crystal, system, functional, remark, "E − E_VBM of the second-lowest majority-spin Ti d level in the conduction band, band average [eV]", "bottom of the second-lowest Ti d level in the conduction band in the majority-spin channel, referenced to the valence band maximum [eV]", top of the second-lowest majority-spin Ti d level in the conduction band above the valence band edge [eV], occupation of the second-lowest Ti-d state within the conduction band (majority-spin channel) [%], Ti site projection of the second-lowest spin-majority Ti d-derived conduction-band state [%]
α-Ga₂O₃ (R-3c) doped with Ti on 6.25% of the Ga sites (2.6×10²¹ cm⁻³), "periodic array of neutral dopants, at the undoped r2SCAN lattice, site symmetry 1, no spin-orbit coupling", LAK on r2SCAN geometries, "not checked against measurements; another form is close in energy, and other methods may prefer it", 7.14, 6.61, 8.21, 0.0, 46